Calculated properties

Calculations on an O atom (bonded to 2 Ga at 1.75 to 1.78 Å) in amorphous Ga-Zn oxide (Ga:Zn = 5:1) (defect-free, quenched sample 5) with r2SCAN with semicore states (remark: such values missed their lab check; a learned potential made the glass) yield a ¹⁷O NMR quadrupolar coupling parameter C_Q of 5.13 MHz.
With r2SCAN, we obtain for an O atom (bonded to 2 In and 1 Ga; 2.87 Å from the defect) at an O vacancy with one H 2.3 Å away (charge -1; as H on metal; the missing O was bonded to 1 In and 2 Ga; the metals nearest to the vacant site are Ga at 1.5 Å, Zn at 1.6 Å, Zn at 2.3 Å, Ga at 2.5 Å and Ga at 3.0 Å) in amorphous InGaZnO$_{4}$ (a-InGaZnO$_{4}$) (remark: such values missed their lab check; a learned potential made the glass; metals trap two of the electrons, and in HSE06 such forms are almost never as stable as charge +1) a ¹⁷O NMR quadrupolar coupling parameter C_Q of 5.70 MHz and a η (EFG) of 0.58.